First-principles data

At the r²SCAN level, Be1 Ge1 N40 Si29 in P1, no. 1 shows an average volume per atom of 10.3 Å^3/atom.

At the PBEsol level, Ac2 Ba6 Cu3 N6 O6 Sr4 in Immm, no. 71 shows an average volume per atom of 19.4 Å^3/atom.

At the r²SCAN level, Mn2FeNiGe2 in P21/m shows an average volume per atom of 13.3 Å^3/atom.

At the r²SCAN level, Al1 Ga2 Ru2 in I4/mmm, no. 139 shows an average volume per atom of 13.7 Å^3/atom.